According to WC, L10 MnPd (P4/mmm, #123) has a net magnetic moment of 0.00 μB per atom.